First-principles data

At the PBEsol level, a neutral O monovacancy (site 2 of 2) in rhombohedral K₂PbCr₂O₈ in R3̄m, #166 (pure-element reservoirs, 26-atom supercell) shows an energy of formation of 3.18 eV.

According to PBEsol, tetragonal Ti₅Mn₄Co in P4/mmm, #123 has a density of states within about 0.2 eV of the Fermi energy of 0.985 states/eV per atom, a spin polarization around the Fermi energy of -25.25 % and a highest spin moment of any atom of 0.814 Bohr magnetons.

According to HSE06+D3(BJ), O1-nickel dioxide in P3̄m1, #164 has a calculated largest Eg near the Fermi energy of 2.576 eV and a calculated gap between the highest occupied and lowest unoccupied levels of 2.576 eV.

According to PBEsol+DMFT, the (101̄0) facet of trigonal CoPtCu₄ in P3̄m1, #164 (6.7 Å thick) has a largest long-lived d-shell local moment in the paramagnetic state of 1.511 Bohr magnetons, an instantaneous d-shell moment (maximum over sites) of 1.828 Bohr magnetons and a quasiparticle mass enhancement of 3.314.

At the PBEsol level, a (110) film of MnAu8Cu2 (about 8 Å thick (on the ordered crystal's own axes), with Pd for the outermost Au) shows a mean distance to the closest neighbouring atom of 2.626 Å, a thickness between the outermost atoms of 6.885 Å and a nearest-neighbour distance from a substitution site to the rest of the slab of 2.526 Å.

According to TASK, Y5Sc3 in P4mm has a density of states within about 0.4 eV of the Fermi energy of 1.567 states/eV per atom.

According to HSE06, a neutral Sc monovacancy (site 4 of 4) in orthorhombic Sc₇AlN₈ in Pmmm, #47 (pure-element reservoirs, 32-atom supercell) (remark: doubtful: it includes the strain energy of another functional's geometry) has an energy of formation of 11.12 eV.

According to PBEsol, tetragonal Np₂Ni₂In in P4/mbm, #127 (remark: not the ground state) has a volume of 18.4 Å^3/atom.

According to PBEsol, FrRbK2Br2Cl2 in P2/m has a mean high-frequency relative permittivity of 2.569 and an orientationally averaged refractive index in the long-wavelength limit of 1.603.

At the PBEsol level, Au substituting for Cu in Co7Cu in Fm-3m (1 in 4) shows a density of states within about 0.4 eV of the Fermi energy of 1.150 states/eV per atom, a spin polarization around the Fermi energy of -66.83 %, a net spin magnetization integrated over the cell of 45.36 Bohr magnetons and a highest spin moment of any atom of 1.667 Bohr magnetons.

According to r²SCAN, a (110)-cut slab of Cs₂CrF₆ (thickness ≈ 13 Å, Cl substituted for the outermost F) has an ionization potential of 6.84 eV.

At the MS1 level, neutral Ag on the Ni site in tetragonal Mg₂NiAg in P4/mmm, #123 (supercell of 32 atoms) shows a density of states within about 0.4 eV of the Fermi energy of 0.404 states/eV per atom.